We ran SevenNet-0 (machine-learned potential) on RbNaTe [P4/nmm] (remark: doubtful: it relaxed to a cell whose proportions differ from the given one's by over 8%) and found that its Voigt–Reuss–Hill shear modulus is 6.50 GPa, its Young's modulus (Voigt–Reuss–Hill average) is 16.86 GPa, its elastic constant C11 is 20.22 GPa, its elastic constant C12 is 11.58 GPa, its elastic constant C13 is 9.94 GPa and its elastic constant C33 is 21.43 GPa.
We ran PBEsol on Hf₄PtCu [P4/mmm] and found that its elastic constant C33 is 173.2 GPa, its elastic constant C44 is 79.75 GPa, its isotropically averaged Drude plasma energy is 3.646 eV, its intraband plasma energy for polarisation parallel to the basal plane is 4.041 eV, its intraband plasma energy for polarisation parallel to the c axis is 2.689 eV and its directionally averaged resistivity–mean free path product is 17.07 10⁻¹⁶ Ω m².